DFT results

Task: estimate the r²SCAN result for Co substituting for Cu at the coincidence interface of Al-terminated θ-CuAl2(001) with O-terminated α-quartz SiO2(0001) (most stable site, one solute atom per 1.08 nm², matched at 3:5 surface cells, rotated by 15°, SiO2 strained by 3.5% and -0.4%) (remark: an idealized interface, with no sites tried inside the SiO2; the partner has distorted).
Answer: minimum Co-Al distance from the solute 2.34 Å, minimum Co-Cu distance from the solute 2.46 Å, minimum Co-O distance from the solute 3.21 Å and site volume of the Co solute from Voronoi tessellation 11.4 Å^3